Calculated properties

crystal  space group  method  maximum phonon frequency at Γ (simulation cell) [1/cm]
orthorhombic ordered CsMg$_{0.5}$Zn$_{0.5}$AgSe$_2$  C222, No. 21  PET-OMAD-S+D3(BJ) (machine-learned potential)  316.4